Within OFR2, Mg3SnSTeSe2 (space group Cm) (remark: doubtful: it includes the strain energy of another functional's geometry) is found to have a ΔH_mix relative to Mg₃SnSSe₃ (Cm) and Mg₃SnSTe₃ (Cm) of 13.19 meV/atom.